First-principles data

Within DFT (LDA), Mg₂CdZnS₄ in Cm is found to have a hole eff. mass (directional harmonic avg.) of 0.500 m_e.

phosphorus(III) chloride in R3̄ (at 1 GPa) was studied in r²SCAN+D3(BJ), where its hole eff. mass (directional harmonic avg.) equals 1.571 m_e.

In₃GaP₄ in P4̄3m (-1% biaxial strain in the (001) plane) was studied in PW91, where its hole eff. mass (directional harmonic avg.) equals 0.160 m_e.

Within DFT-PBEsol, Sc2InN3 in P-3m1 is found to have a hole eff. mass (directional harmonic avg.) of 0.423 m_e.

Within r²SCAN+rVV10, Sn₃S₅Se in P3m1 is found to have a hole eff. mass (directional harmonic avg.) of 0.557 m_e.

BaPbF₄ in P4/nmm was studied in optB88-vdW (remark: doubtful), where its hole eff. mass (directional harmonic avg.) equals 4.067 m_e.

Within DFT-PBEsol, BaPbZrHfO₆ in Pmmm (on the lattice of BaPbZrTiO6) is found to have a hole eff. mass (directional harmonic avg.) of 0.514 m_e.

PbSnO₂ in Cmc2₁ was studied in rVV10, where its hole eff. mass (directional harmonic avg.) equals 1.582 m_e.

Within WC, ScGaN₂ in P3m1 (+1.5% biaxial strain in the (11-20) plane) (remark: doubtful) is found to have a hole eff. mass (directional harmonic avg.) of 2.671 m_e.

Within DFT-PBEsol, vacancy-ordered double perovskite cesium chlorostannate in Fm3̄m (-1.2% biaxial strain in the (001) plane) (remark: doubtful) is found to have a hole eff. mass (directional harmonic avg.) of 1.592 m_e.

Within DFT-PBE, Al₄AsSb₃ in P4̄3m is found to have a hole eff. mass (directional harmonic avg.) of 0.183 m_e, a Hill-averaged shear modulus GH of 32.01 GPa, a polycrystalline Young's modulus (Hill) of 79.72 GPa, an elastic tensor component C11 of 82.56 GPa and an elastic tensor component C12 of 36.89 GPa.

Within DFT (LDA), ZnTiWO₆ in Cm (remark: doubtful) is found to have a hole eff. mass (directional harmonic avg.) of 1.837 m_e.

Within DFT-PBEsol, LiSbSe₂ in R3̄m is found to have a hole eff. mass (directional harmonic avg.) of 0.693 m_e, a Hill-averaged shear modulus GH of 26.54 GPa, a polycrystalline Young's modulus (Hill) of 66.12 GPa, an elastic tensor component C11 of 90.39 GPa and an elastic tensor component C12 of 26.94 GPa.

SnSiC₂ in P4̄m2 was studied in DFT-PBE, where its hole eff. mass (directional harmonic avg.) equals 0.365 m_e.

rocksalt caesium fluoride in Fm3̄m (at 3 GPa) was studied in WC, where its hole eff. mass (directional harmonic avg.) equals 1.632 m_e.

Within SCAN, Sr₂TiSnO₆ in P4/mmm (remark: doubtful) is found to have a hole eff. mass (directional harmonic avg.) of 1.138 m_e.